DFT results

alpha-GeSe (space group Pnma) by r2SCAN+rVV10 => highest Gamma-point phonon wavenumber of the calculated cell 235.7 1/cm
Cs3RbPd2Te2Se2 (space group P1) by r2SCAN (remark: doubtful: the k-mesh, or the interpolation on it, may be too coarse) => direction-averaged optical dielectric constant 6.252